DFT results

Crystal; Symmetry; System; Functional; γ_surf [J m⁻²]
Pt7ScSi2; I4/mmm, #139; (001)-oriented surface; r2SCAN; 1.8
L21 InAu2Th; -; (110)-oriented surface; r2SCAN; 1.0